DFT results

Within r2SCAN+rVV10//rev-vdW-DF2, Al(N(CH3)2)2 adsorbed on Al-terminated θ-CuAl2(001) precovered with 13.7 O per nm² (lateral cell area: 1.46 nm²) (remark: the same calculation in rev-vdW-DF2 missed its lab check on clean surfaces; the surface itself rearranges; the layer rearranges into a higher form than its reference, and a lower one may exist; the layer has a lower arrangement that the search missed; may include a further rebuilding of the surface) is found to have a formation energy (against Al(s), CH4(g), NH3(g) and H2(g)) of -0.14 eV and a change in adsorption energy from the clean surface (positive if weaker) of -2.12 eV. Within rev-vdW-DF2, cyclo[C(CCH)CCHCHCH]* → cyclo[C(CCH)CCCHCH]* + H* on Ir(211) (remark: this method missed its lab check) is found to have an activation barrier from the adsorbed reactant of 1.27 eV. Within ωB97M-V//ωB97X-D3(BJ), the gas-phase dissociative ionization e⁻ + SbH2(iPr) → SbH2⁺ + iPr + 2 e⁻ (remark: not checked against measurements) is found to have a thermochemical threshold energy at 0 K of 10.73 eV. The reaction [C2H3O2]* + Hf(OtBu)4 → OtBu* + [C2H3O2]Hf(OtBu)3 (Hf(OtBu)4 = tetrakis(tert-butoxo)hafnium) at a full inhibitor layer of acetic acid (bound by AcOH + OH* → C2H3O2* + H2O; 3.4 per nm²) on a-SiO2 with an OH site density of 4.1 sites/nm² (1.45 nm² supercell, gas pressure 10 Pa) was studied in transition-state theory on rev-vdW-DF2//r2SCAN+rVV10 (remark: not checked against measurements; an unconfirmed saddle; one patch of a glass that a learned potential made; the slab has a lower form; with estimated vibrations), where its log10 of the rate constant of the reaction from the adsorbed state in s⁻¹ (250 °C) equals 0.9.